Simulation summary

R8 Si in R-3, -0.5% uniaxial strain along [0001] / Stillinger-Weber (force field) / energy relative to the unstrained cell 0.099 meV/atom / uniaxial stress, positive in tension -0.369 GPa
CaZn3O4 in Amm2, biaxial ε∥ = +1%, (010) plane / LDA / energy relative to the unstrained cell 1.610 meV/atom / mean in-plane stress, positive in tension 1.951 GPa
CaAgGe in P-62m, biaxial ε∥ = +1.5%, (0001) plane / SevenNet-l3i5 (machine-learned potential) / energy relative to the unstrained cell 1.738 meV/atom / mean in-plane stress, positive in tension 0.818 GPa
Ga2AlAs3 in Imm2, biaxial ε∥ = +1.6%, (001) plane / PBEsol / energy relative to the unstrained cell 3.849 meV/atom / mean in-plane stress, positive in tension 1.680 GPa
Mo6PtAl in Pm-3, uniaxial strain ε = +1.5% along [111] / MACE-MPA-0 (machine-learned potential) / energy relative to the unstrained cell 2.064 meV/atom / uniaxial stress, positive in tension 2.824 GPa
Ba2ZrPbO6 in P4/mmm, uniaxial [001] strain of +3%, laterally clamped / PBEsol / energy relative to the unstrained cell 9.824 meV/atom / uniaxial stress, positive in tension 6.960 GPa
rutile SnO2, uniaxial [001] strain of +3%, laterally clamped / rigid-ion Morse (force field) / energy relative to the unstrained cell 13.39 meV/atom / uniaxial stress, positive in tension 11.60 GPa
Nb6BiSb in Pm-3, +1.5% shear strain between [001] and [110] / PET-MAD-S 1.6 (machine-learned potential) / energy relative to the unstrained cell 0.918 meV/atom / shear stress 1.053 GPa
PtMn in P4/mmm, +1% uniaxial strain along [001] / PET-OMat-S (machine-learned potential) (remark: doubtful: it relaxed to a cell whose proportions differ from the given one's by over 8%) / energy relative to the unstrained cell 0.552 meV/atom / uniaxial stress, positive in tension 1.151 GPa
Ta3W3N4 in P4mm, +1% uniaxial strain along [110], other dimensions held / MACE-MPA-0 (machine-learned potential) / energy relative to the unstrained cell 2.107 meV/atom / uniaxial stress, positive in tension 5.637 GPa
Hg2Nb2O7 in Fd-3m, +1% biaxial strain in the (001) plane, other dimensions held / PBEsol / energy relative to the unstrained cell 2.841 meV/atom / mean in-plane stress, positive in tension 3.448 GPa
ordered Hf0.5Ti0.5O2 in C2/m, biaxial ε∥ = +3%, (001) plane / PBEsol / energy relative to the unstrained cell 24.64 meV/atom / mean in-plane stress, positive in tension 9.539 GPa
Ti2NbCo8Cu in Pmm2, under biaxial strain of +2% in the (001) plane, other dimensions fixed / MACE-MPA-0 (machine-learned potential) / energy relative to the unstrained cell 12.53 meV/atom / mean in-plane stress, positive in tension 7.675 GPa
Ti3HfCP3 in R3m, -3% uniaxial strain along [0001] / PET-OMat-S (machine-learned potential) / energy relative to the unstrained cell 7.115 meV/atom / uniaxial stress, positive in tension -4.966 GPa
LiTl2InF6 in Fm-3m, uniaxial strain ε = +1% along [001] / PBE / energy relative to the unstrained cell 0.032 meV/atom / uniaxial stress, positive in tension 0.099 GPa
Ga3PAs2 in P63mc, under biaxial strain of +1.6% in the (10-10) plane, other dimensions fixed / PBE / energy relative to the unstrained cell 5.893 meV/atom / mean in-plane stress, positive in tension 2.478 GPa
AlHf2VO8 in I-4, biaxial ε∥ = +3.6%, (001) plane / PET-OMat-S (machine-learned potential) / energy relative to the unstrained cell 34.50 meV/atom / mean in-plane stress, positive in tension 13.61 GPa
TaNb5C6 in P-6, biaxial ε∥ = -1%, (0001) plane / SevenNet-0 (machine-learned potential) / energy relative to the unstrained cell 2.896 meV/atom / mean in-plane stress, positive in tension -3.761 GPa
Ga4TeSe3 in P3m1, -2.25% uniaxial strain along [1-100] / PET-OMAD-S+D3(BJ) (machine-learned potential) / energy relative to the unstrained cell 3.018 meV/atom / uniaxial stress, positive in tension -1.845 GPa
Mn2CoNi in Pmmm, biaxial ε∥ = -0.5%, (001) plane / MEAM (force field) / energy relative to the unstrained cell 0.491 meV/atom / mean in-plane stress, positive in tension -1.363 GPa
Cd2TiSnO6 in R3, biaxial ε∥ = -0.8%, (0001) plane / r2SCAN / energy relative to the unstrained cell 1.696 meV/atom / mean in-plane stress, positive in tension -2.571 GPa
Mg5ZnO6 in Cmmm, biaxial ε∥ = -1%, (001) plane / PBEsol / energy relative to the unstrained cell 2.124 meV/atom / mean in-plane stress, positive in tension -3.432 GPa
FePtNi4 in P3m1, under biaxial strain of +1% in the (0001) plane, other dimensions fixed / PET-OMat-S (machine-learned potential) / energy relative to the unstrained cell 3.504 meV/atom / mean in-plane stress, positive in tension 4.554 GPa
TiNiAl2 in Pmc21, under biaxial strain of +3% in the (100) plane, other dimensions fixed / PET-MAD-S 1.6 (machine-learned potential) / energy relative to the unstrained cell 20.50 meV/atom / mean in-plane stress, positive in tension 7.088 GPa
h-BN in P63/mmc, biaxial ε∥ = +3%, (0001) plane / LDA / energy relative to the unstrained cell 51.42 meV/atom / mean in-plane stress, positive in tension 29.45 GPa
Ag, uniaxial [110] strain of +3%, laterally clamped / PBEsol (remark: doubtful) / energy relative to the unstrained cell 5.669 meV/atom
Hf4CN3 in Cmmm, -0.5% biaxial strain in the (001) plane / PET-MAD-S 1.6 (machine-learned potential) / energy relative to the unstrained cell 0.855 meV/atom / mean in-plane stress, positive in tension -2.325 GPa
Na2HCl in R-3m, biaxial ε∥ = +1%, (0001) plane / PBEsol / energy relative to the unstrained cell 0.471 meV/atom / mean in-plane stress, positive in tension 0.472 GPa
Cd5ZnO6 in P-3m1, +4.5% biaxial strain in the (0001) plane, other dimensions held / PBEsol+D3 / energy relative to the unstrained cell 45.86 meV/atom / mean in-plane stress, positive in tension 12.30 GPa
PtSe2, 2D sheet, +2.4% equibiaxial in-plane strain / PBE / energy relative to the unstrained cell 12.85 meV/atom / mean in-plane stress, positive in tension 2.051 N/m
Fe3CoB4 in Pm, uniaxial strain ε = -2.4% along [010] / SevenNet-l3i5 (machine-learned potential) / energy relative to the unstrained cell 2.570 meV/atom / uniaxial stress, positive in tension -4.205 GPa
B12GeC2 in Cm, uniaxial [001] strain of +2.4%, laterally clamped / PBEsol / energy relative to the unstrained cell 6.937 meV/atom / uniaxial stress, positive in tension 11.99 GPa